Q: What does PBEsol on HSE06 geometries give for the point defect Pd_{C} in cubic diamond (carbon) (charge -2, spin 1, about C3v symmetry, nucleus: C with 4 C at 1.54 to 1.56 Å, 2.97 Å from the atom with the most spin, mean of 3 alike)?
A: The A_iso(¹³C) is 3.87 MHz, the b(¹³C) (where A∥ = a + 2b) is -0.44 MHz and the net spin within the atom's Voronoi cell is 0.015 electrons.

Task: estimate the HSE result for Cl_{C}-B_{Si} in 4H-carborundum (4H polytype, charge +1, spin 1/2, on the hexagonal site of C and the quasi-cubic site of Si, about C1 symmetry, nucleus: C with 4 Si at 1.83 to 1.91 Å, 1.83 Å from the atom with the most spin).
Answer: A_iso(¹³C) 29.6 MHz, b(¹³C) (where A∥ = a + 2b) 1.60 MHz, net spin within the atom's Voronoi cell 0.029 electrons, s-orbital spin population in the atom's PAW sphere 0.004 electrons and N_p↑ − N_p↓ in the atom's PAW sphere 0.002 electrons

Task: estimate the DD-PBE0 on HSE06 geometries result for Lu_{Hf}-C_{O} in monoclinic hafnium dioxide [P21/c, monoclinic] (charge 0, spin 1/2, on the O site with 3 Hf at a mean 2.08 Å, about C1 symmetry, nucleus: C with 1 O at 1.47 Å and 2 Hf at 2.14 to 2.22 Å, part of the defect and with the most spin).
Answer: A_iso(¹³C) 80.0 MHz, b(¹³C) (where A∥ = a + 2b) 64.5 MHz and net spin within the atom's Voronoi cell 0.719 electrons

Task: estimate the DD-PBE0 on HSE06 geometries result for F_{O}-C_{Al} in sapphire (aluminium oxide) (charge +3, spin 1/2, about C1 symmetry, nucleus: C with 3 O at 1.29 to 1.30 Å, part of the defect, 2.85 Å from the atom with the most spin).
Answer: A_iso(¹³C) -0.06 MHz, b(¹³C) (where A∥ = a + 2b) 0.85 MHz and net spin within the atom's Voronoi cell 0.001 electrons